First-principles data

At the GGA-PBEsol level, Ru grain-boundary diffusion in the Σ = 11 (113)[1-10] symmetric tilt GB of FCC Rh (remark: the same calculation in r2SCAN missed its lab check) shows a migration barrier of the Ru_Rh–V_Rh complex in the [1-10] direction of 1.10 eV. At the r²SCAN level, in-plane Ru diffusion along the coincidence interface between Rh(111) and Si-terminated 3C-SiC(111) (4:3 surface unit cells, twist angle 30°, in-plane strain in SiC of 0.7% and 0.7%) (remark: this method missed its lab check; an idealized interface) shows a migration barrier of the Ru_Rh–V_Rh complex in the [-101] direction of 2.04 eV and a migration barrier of the Ru_Rh–V_Rh complex in the [1-21] direction of 2.04 eV.